| formula | case | method | remark | result |
|---|---|---|---|---|
| reaction Sc(N(CH3)2)2* + H* → Sc(N(CH3)2)* + HN(CH3)2* on Sc/Si-terminated ScSi(010) (axes c < a < b) | - | rev-vdW-DF2 | this method puts whole depositions too far uphill | reaction energy at infinite separation of the adsorbed species 1.34 eV |
| reaction Hf(N(CH3)2)3(NH2)(Cp)* + H* → Hf(N(CH3)2)2(NH2)(Cp)* + HN(CH3)2* on Hf/N-terminated HfN(100) | - | r2SCAN+rVV10//rev-vdW-DF2 | this method puts whole depositions too far uphill | reaction energy at infinite separation of the adsorbed species 0.09 eV |
| α-cristobalite SiO2(101) with 4.9 single silanols per nm² | reaction O-H* + O-SiH2(NEt2)* → (O)2SiH2* + HNEt2 (later ligand exchange; following O-H* + SiH2(NEt2)2 → O-SiH2(NEt2)* + HNEt2; the grafted Si is bonded to one O of the surface), 1.63 nm² cell | HSE06-D3(BJ)//r2SCAN+rVV10 with a CCSD(T) cluster correction | not checked against measurements | energy of reaction including desorption of the gaseous product 0.20 eV; reaction energy to the adsorbed products, before desorption -0.07 eV; volatile by-product desorption energy 0.27 eV |
| the reaction HCOOH* → HCO* + OH* on Ru(10-15) precovered with 8.9 CO per nm² | 1.35 nm² cell | rev-vdW-DF2 | not checked against measurements; the layer rearranges into a higher form than its reference, and a lower one may exist; the search may have missed a lower arrangement of the layer | reaction energy at infinite separation of the adsorbed species -0.31 eV |
| Rh(CH2CHCH2)2(CH2CHCH)* → Rh(CH2CHCH2)2* + CH2CHCH* on Rh(100) | - | r2SCAN+rVV10//rev-vdW-DF2 | this method puts whole depositions too far uphill; a bond is so stretched that an adsorbate may be little more than its pieces | reaction energy at infinite separation of the adsorbed species -0.47 eV |
| acac(ads) + H2O(ads) → Hacac(ads) + OH(ads) on Ir(100) | Hacac: acetylacetone (enol), acac: acetylacetonate | RPBE//rev-vdW-DF2 | not checked against measurements | reaction energy at infinite separation of the adsorbed species -0.11 eV |
| reaction Ni(tmeda)Cl* + AlH(CH3)2Cl* → NiH(tmeda)Cl* + Al(CH3)2Cl* on Al-terminated NiAl(100) | tmeda: tetramethylethylenediamine | rev-vdW-DF2 | this method puts whole depositions too far uphill; a bond is so stretched that an adsorbate may be little more than its pieces | reaction energy at infinite separation of the adsorbed species -0.19 eV |
| vitreous Nb2O5 | reaction Nb-O + H2S → Nb-SH + H-O of one molecule with one Nb-O bond, single reaction site picked for a low TS: breaking bond 2.01 Å, first shell of attacked Nb 5 O, first shell of leaving O 2 Nb, angle at leaving atom 151° | rev-vdW-DF2 on r2SCAN+rVV10 geometries | the same calculation in r2SCAN+rVV10 missed its lab check on reaction energies; a learned potential made the glass; other bonds change too; the search is unsure in glasses with a metal; the attacked bond doesn't fully break | ΔrE relative to the infinitely separated molecule and glass, negative if exoergic -0.36 eV |
| step CH3C(CH2)CH2* → CH2CCH2* + CH3* on the (001) surface of η2-CuAl (b < c < a) with Al/Cu termination | - | optB88-vdW//rev-vdW-DF2 | not checked against measurements | reaction energy at infinite separation of the adsorbed species -0.14 eV |
| GaN(0001), with three Cl for every four top Ga atoms | etch step *GaCl2 + *N + HF(g) + HF(g) → *GaCl2-F + *N-H + HF(g), where F is shared with Ga and Ga (HF splitting its H-F bond over GaCl2 and N, with a second HF as the proton's relay), 1.05 nm² cell | RPBE//r2SCAN+rVV10 | not checked against measurements; other bonds change too; the polar slab has an unscreened field; the product isn't quite the equation's | energy of reaction between the separated reactants and the separated products 1.51 eV; E(adsorbed products) − E(separated reactants) 1.89 eV |
| reaction Ti(CH3)2Cp2* + H* → Ti(CH3)Cp2* + CH4* on Si/Ti-terminated Ti5Si3(0001) | - | rev-vdW-DF2 | this method puts whole depositions too far uphill; the program warned about an electronic state; an adsorbate's ring lies on the surface, and has nearly left its metal | reaction energy at infinite separation of the adsorbed species -1.28 eV |
| the reaction Cu(hfac)(cod)* → Cu(CF3C(O)CC(CF3)O)(cod)* + H* on Al/Cu-terminated θ-CuAl2(101) | cod: 1,5-cyclooctadiene, hfac: hexafluoroacetylacetonate | r2SCAN+rVV10//rev-vdW-DF2 | this method puts whole depositions too far uphill | reaction energy at infinite separation of the adsorbed species 0.84 eV |
| *CH3C(CH)(CH3)NH2 → *CH3C(C)(CH3)NH2 + *H over W(110) | - | r2SCAN+rVV10//rev-vdW-DF2 | not checked against measurements | reaction energy at infinite separation of the adsorbed species -0.89 eV |
| vitreous La2Si2O7 | reaction Si-O + HBr → Si-Br + H-O of one molecule with one Si-O bond, lowest identified by screening such bonds | rev-vdW-DF2 on r2SCAN+rVV10 geometries | the same calculation in r2SCAN+rVV10 missed its lab check on reaction energies; a learned potential made the glass; the search is unsure in glasses with a metal | ΔrE relative to the infinitely separated molecule and glass, negative if exoergic -0.48 eV |
| decomposition of chemisorbed or physisorbed SiCl3CH3 to surface-bound SiCl2CH3 and Cl on Co/Si-terminated CoSi2(110) | - | RPBE//rev-vdW-DF2 | not checked against measurements | reaction energy at infinite separation of the adsorbed species -0.33 eV |
| OH-terminated amorphous InGaZnO4 (6.9 OH/nm²) | reaction O-H* + O-GaMe2* → (O)2GaMe* + CH4 (later ligand exchange; following O-H* + GaMe3 → O-GaMe2* + CH4; the grafted Ga is bonded to two O of the surface), lateral cell area of 1.16 nm² | r2SCAN+rVV10 | not checked against measurements; one patch of a glass that a learned potential made | ΔEr at the best site identified, products at infinite separation -0.13 eV |